Simulation summary

amorphous In-Zn oxide (In:Zn = 1:3), O atom (bonded to 2 In and 2 Zn at 2.00 to 2.16 Å), defect-free, quenched sample 3 by r2SCAN (remark: such values missed their lab check; a learned potential made the glass) -> ¹⁷O NMR quadrupolar coupling parameter C_Q 2.49 MHz, EFG asymmetry parameter η 0.59